Simulation summary

Q: What does DFT-PBE give for Ti2NbCo2Al3 (#25) (ε_[100] = -2.4%, uniaxial)?
A: The theoretical band-gap energy is 0.00 eV.